Computed values

[PBEsol on rescaled r2SCAN geometries] NbAs (I4₁md, No. 109), free-standing (112) nanofilm (thickness 1.13 nm), asymmetric slab of 10 atomic layers, ordered N adlayer of 3.2 atoms/nm² on the Nb-terminated top surface, T = 300 K, transport along [11̄0] (remark: not checked against measurements; functionals differ widely on its moments): ballistic-limit G/W = 1.80 G₀/nm, Sharvin conductance per unit cross section GSh/A = 0.124 ×10¹⁵ S/m², ballistic G/A as a fraction of the bulk value = 2.02, fraction of bulk conductivity at the same constant scattering time = 0.532, ballistic conductance relative to the clean film along the same crystal direction = 0.506